When O(i) in wurtzite gallium nitride (charge -1, spin 1/2, about Cs symmetry, nucleus: Ga with 1 O at 1.80 Å and 3 N at 1.93 to 1.94 Å, 3.13 Å from the atom with the most spin) is calculated with hybrid DFT (HSE06) (remark: this charge is never the stable one; the isotropic part lacks core polarization), the smallest-magnitude principal value of the ⁶⁹Ga hyperfine tensor is -31.1 MHz, the gallium-69 hyperfine parameter along the principal axis of second-strongest coupling is -33.5 MHz and the ⁶⁹Ga A-tensor eigenvalue of largest magnitude is -36.6 MHz.